Calculated properties

With HSE06 hybrid DFT, we obtain for monoclinic BeTiGe₃O₉ (space group C2/m, No. 12) a ΔE_f of -2.16 eV/atom.
With r2SCAN+rVV10, we obtain for hexagonal CuCrS₂ (space group P6₃mc, No. 186) a G of 43 GPa and an E-modulus of 114 GPa.
With G0W0 with spin-orbit coupling, we obtain for tetragonal TlNbO₃ (space group P4mm, No. 99) a computed E_g of 2.65 eV.
With HSE06 hybrid DFT, we obtain for rhombohedral NaAgZn₄Sc₂O₈ (space group R3̄m, No. 166) (temperature: 300) a lattice thermal conductivity (LTC) along the highest-LTC direction, HSE06-BTE, 300 K of 17.12 W/m-K, a mean lattice contribution to the thermal conductivity at 300 K with all elements monoisotopic (Boltzmann equation, HSE06) of 13.70 W/m-K, a 4-phonon scattering normalised by total scattering for heat-transporting modes at 300 K (phonon Boltzmann equation, HSE06 hybrid DFT) of 8.8 %, a MFP below which phonons contribute 50% of κ_lat at 300 K (HSE06, BTE) of 29.6 nm, a κ_lat (a axis, 300 K, HSE06 BTE) of 17.12 W/m-K and a lattice thermal conductivity κ_b at 300 K from HSE06 BTE calculations of 17.12 W/m-K.
With r2SCAN meta-GGA, we obtain for monoclinic Lu₂WO₆ (space group P2/c, No. 13) a net magnetization of 0.00 μ_B/atom.
With r2SCAN meta-GGA, we obtain for Zr2BSe (space group R-3m) a net magnetization of 0.00 μ_B/atom.
Calculations on a (001)-oriented tetragonal BaScSb surface (space group P4/nmm, No. 129) with r2SCAN+rVV10 yield a surface energy σ of 0.34 J/m².
With r2SCAN meta-GGA, we obtain for Heusler YbPd₂Pb a volume per atom of 19.8 Å³/atom.
Calculations on monoclinic Ca₂AlSbO₆ (space group P2₁/c, No. 14) with r2SCAN meta-GGA yield a G of 106 GPa and an E-modulus of 267 GPa.
Calculations on Ba7Sn4Sb3O21 (space group R-3m) with r2SCAN+rVV10 yield a plasma energy (minimum over polarisation directions) of 2.26 eV, a plasma frequency anisotropy ω_p,mid/ω_p,max along the principal axes of 1, an α_sol (flat surface) of 63 %, a daylight transmittance at a film thickness of 10 nm of 94 %, a plasmonic quality factor −ε_1/ε_2 at 633 nm of 0.00 and a 633 nm reflectivity of 5 %.
Calculations on LaB3O6 (space group P21/c) (temperature: 300) with r2SCAN meta-GGA yield a phonon thermal conductivity along the c axis at 300 K from r2SCAN Boltzmann transport calculations of 5.76 W/m-K.
With r2SCAN+DMFT at 600 K with a fixed double counting, paramagnetic, with an assumed rate for phonons, we obtain for Mn8FeGe7N16 (space group P2) a DMFT-calculated specific electrical resistance at 600 K of 2211 micro-ohm cm and a thermopower S (DMFT, PM phase, 600 K) of -21 μV/K.
Calculations on monoclinic SbS₂ (space group C2/m, No. 12) with derived from AMSET without the carriers' screening of phonons (r2SCAN's bands fitted to HSE06's, with spin-orbit coupling), and from the phonons' Boltzmann equation (r2SCAN+rVV10) yield a peak n-type ZT at 900 K with the lattice thermal conductivity scaled from 300 K of 0.71.
Calculations on a (0001)-oriented rhombohedral Al₃Sb₄ surface (space group R3m, No. 160) with r2SCAN+rVV10 (remark: may be polar) yield a surface energy σ of 0.43 J/m².
Calculations on CaPtSn (space group F-43m) with r2SCAN meta-GGA yield a plasma frequency anisotropy ω_p,mid/ω_p,max along the principal axes of 1, an α_sol (flat surface) of 40 %, a daylight transmittance at a film thickness of 10 nm of 60 %, a plasmonic quality factor −ε_1/ε_2 at 633 nm of 0.87, a 633 nm reflectivity of 55 % and a difference in reflectivity between polarization directions at a wavelength of 633 nm of 0 points.
Calculations on cubic Pd₆HfO₈ (space group Fm3̄m, No. 225) (gap: HSE06, wavelength: 270, period: 109, width: 33, height: 163) with Meep, on r2SCAN with the gap of HSE06 yield a WGP extinction ratio at 270 nm of 39.8 dB and a wire-grid polarizer transmittance at 270 nm of 42 %.
With r2SCAN meta-GGA, we obtain for monoclinic AgAu₄I₅ (space group C2, No. 5) a net magnetization of 0.00 μ_B/atom.
Calculations on a (131)-oriented monoclinic YMg₂SbO₆ surface (space group C2/m, No. 12) with r2SCAN meta-GGA yield a surface energy σ of 1.08 J/m².
Calculations on Ir9Si5 (space group P-3m1) with r2SCAN meta-GGA yield a logarithmic average phonon frequency ω_log in r2SCAN of 14.3 meV, a clean-limit London penetration depth (r2SCAN) of 38 nm, a r2SCAN superconducting coherence length in the clean limit of 374 nm, a relative width of the superconducting gap distribution on the Fermi surface (r2SCAN functional) of 66 % and a λ⟨ω²⟩ (r2SCAN) of 224 meV².
With r2SCAN+U, we obtain for rhombohedral ZnNiO₃ (space group R3̄, No. 148) a D_calc of 6.10 g cm⁻³ and an energy relative to competing phases of 81 meV per atom.
With the bands' velocities (r2SCAN, with PBEsol's spin-orbit correction), we obtain for hexagonal Zr₄Mo₃Re₃Tc₂ (space group P6̄m2, No. 187) (spin-orbit: if heavy) a r²SCAN intraband plasma frequency with spin-orbit coupling correction, if any of 2.98 eV.
Calculations on monoclinic Pb₂In₂S₅ (space group C2/m, No. 12) with HSE06 hybrid DFT yield a computed E_g^dir of 1.87 eV.
Calculations on a (100)-oriented tetragonal HfTiN₂ surface (space group I4₁/amd, No. 141) with r2SCAN meta-GGA yield a WF of 2.37 eV.
Calculations on cubic GeBr₄ (space group P4̄3m, No. 215) with r2SCAN+rVV10 yield a net magnetization of 0.00 μ_B/atom.
With HSE06 hybrid DFT, we obtain for B22P3S4 (space group P-3m1) a computed E_g^dir of 2.04 eV.
With strained cells' stresses (r2SCAN), we obtain for Y3AgCuAuTe6 (space group P3m1) a P-wave modulus (AMSET input) of 72 GPa.
Calculations on cubic La₃Au₃Bi₄ (space group I4̄3d, No. 220) (temperature: 900, bands: hse06) with Boltzmann transport with scattering in proportion to the density of states (r2SCAN's bands fitted to HSE06's, without spin-orbit coupling) yield a Seebeck coefficient S at 900 K and zero doping for a scattering rate proportional to the density of states of -415 μV/K.
Calculations on rhombohedral CuBe₄N₃ (space group R3̄m, No. 166) (gap: HSE06, wavelength: 589, thickness: 500) with r2SCAN+rVV10 with independent particles and HSE06's gap, at 589 nm yield a sub-direct-gap refractive index n(589 nm) of 2.91 and a double refraction at 589 nm (if that is longer than the direct-gap wavelength) of 0.468.
With r2SCAN meta-GGA, we obtain for orthorhombic K₆AlAs₂ (space group Ibam, No. 72) a D_calc of 1.56 g cm⁻³, an energy relative to competing phases of 46 meV per atom, a cohesive energy per atom of 2.01 eV/atom and a DOS(E_F) of 0.26 per eV per atom.
Calculations on cubic Hf₃ZrTa₄Nb₈ (space group Pm3̄m, No. 221) with DFT (PBEsol) yield a D_calc of 11.74 g cm⁻³, an energy relative to competing phases of 68 meV per atom and a DOS(E_F) of 1.59 per eV per atom.
With r2SCAN+rVV10, we obtain for NaLiPbSnBi6 (space group R3m) a G of 18 GPa and an E-modulus of 45 GPa.
Calculations on orthorhombic BaInO (space group Pmma, No. 51) with phonons alone in PBEsol, at 300 K yield a 300 K mean free path of conduction electrons of 6.7 nm.